formula, case, method, mean length of its Hf-O bonds to the surface before the kick [Å], pre-kick Hf-S surface-attachment bond length [Å], QTAIM charge of the kicked Hf atom prior to the kick [e], average Bader charge on the bonded O neighbours prior to recoil [e], average Bader charge on the bonded S neighbours prior to recoil [e]
"S-substituted reconstructed clean monoclinic HfO2(001), with 0.9 S per nm² on O sites", "recoil ejection of Hf from the surface, θ = 0° kick along the outward normal to Hf, anchored by 5 Hf-O and 1 Hf-S bonds, 0.88 Å below the highest atom, 1.06 nm² cell, 0 K", DFT-r2SCAN, 2.10, 2.84, 2.56, -1.28, -1.22